DFT (PBE) run on TiNbSi2 (Immm) finished: cell volume per atom = 15.3 Å3/atom
DFT (PBE) run on GaAlNAs(11-20) slab (R3m, #160), film thickness 5.3 Å finished: valence band maximum below the vacuum level = 4.80 eV
MACE-MPA-0 (machine-learned potential) run on Sc2InN3 (Immm, #71) finished: cell volume per atom = 11.9 Å3/atom
DFT (PBEsol) run on La3Mg, (111) thin film, approximately 12 Å thick, with Ag on the outermost La sites finished: work function Φ = 3.54 eV
optB86b-vdW run on HfZrC (Pmn21, #31) finished: density of states N(E) averaged over approximately EF ± 0.4 eV = 0.653 states/eV per atom
DFT (PBEsol) run on CsK3Pb2O6 (Pm, #6) finished: mean interatomic distance between cesium and its 5 nearest neighbouring atoms = 3.142 Å, mean interatomic distance between potassium and its 5 nearest neighbouring atoms = 2.791 Å
DFT (PBE) run on ordered Sn0.5Ge0.5O2(100) slab (P-421m, #113), film thickness 6.9 Å (remark: doubtful: it includes the strain energy of another functional's geometry) finished: surface energy per unit area = 0.88 J m⁻²
rev-vdW-DF2 run on W2Se3Te (P3m1), Nb substituting for W (next to 6 Se), 1 in 8 finished: substitutional energy = -1.11 eV
DFT (PBEsol) run on Ba2NbSnO6 (P4/mmm, #123), neutral V(O) (next to 1 Nb and 1 Sn), 30-atom cell, μi = μi(pure element) finished: defect formation energy = 4.72 eV
LDA (VWN)+SOC run on Ru2Al3(001) slab (I4/mmm, #139), film thickness 21.4 Å (remark: doubtful) finished: density of states N(E) averaged over approximately EF ± 0.2 eV = 0.230 states/eV per atom
PBE+D3(BJ) run on lithium bismuthide(0001) slab (P63/mmc, #194), film thickness 4.3 Å finished: electron affinity (EA) = 1.57 eV
DFT (PBEsol) run on FeCoNi (P3m1, #156) finished: density of states N(E) averaged over approximately EF ± 0.4 eV = 1.259 states/eV per atom, near-EF spin polarization = -44.33 %, maximum site-projected spin moment = 2.303 μ_B
EAM (force field) run on L12 Fe3Pd (Pm-3m), (111) surface, 4.3 Å film finished: surface energy per unit area = 1.44 J m⁻²
DFT (r2SCAN) run on Sn2Si5Ge (P3m1) finished: cell volume per atom = 23.8 Å3/atom
PET-OMat-S (machine-learned potential) run on FeGa2F9 (P-3m1, #164) finished: cell volume per atom = 14.3 Å3/atom
DFT (PBEsol) run on Ga2AlPAs2 (P3m1, #156) (remark: without LO-TO splitting) finished: ω_max(Γ) = 425 cm⁻¹
DFT (PBEsol) run on CoNiGeSi3 (R3m, #160) finished: density of states N(E) averaged over approximately EF ± 0.2 eV = 0.209 states/eV per atom
DFT (r2SCAN) run on TiTaO4 (P4/mmm) finished: maximum site-projected spin moment = 0.824 μ_B
HSE06@PBE run on InAlO3 (P63/mmc, #194) finished: calculated minimum direct band gap = 4.381 eV
PBE0 run on Zn₄SSeTe₂ (P3m1), B atom occupying a Zn lattice site (next to 1 S and 3 Te), 1 out of 16 finished: calculated width of the largest electronic gap close to EF = 1.419 eV, calculated energy separation between the highest filled and lowest empty states = 0.000 eV
DFT (LDA) run on Co4Cu3 (P3m1, #156), Ni(Cu) (site 5 of 6), 16.7% Ni doping finished: density of states N(E) averaged over approximately EF ± 0.4 eV = 0.950 states/eV per atom, near-EF spin polarization = -43.87 %, total magnetic moment per cell = 12.48 μ_B, maximum site-projected spin moment = 1.545 μ_B
DFT (PBEsol) run on lead(II) chloride(110) slab (Fm-3m, #225), film thickness 4.9 Å finished: calculated minimum direct band gap = 3.818 eV [experiment: bulk PbCl2 (orthorhombic, Pnma): band gap = 4.88 eV (298 K)]
DFT (r2SCAN) run on Mg3SSe2 (P-3m1), (10-10) surface, 9.8 Å film finished: mean nearest-neighbour distance = 2.497 Å, film thickness (nucleus to nucleus) = 9.059 Å, minimum atomic pair distance r_min = 2.335 Å
PBE+D3(BJ) run on BiSbS3 (Cm, #8), 2D form, layer count 2 finished: mean nearest-neighbour distance = 2.570 Å, thickness between the outermost atoms = 15.48 Å, mean interlayer spacing ⟨d⟩ = 8.887 Å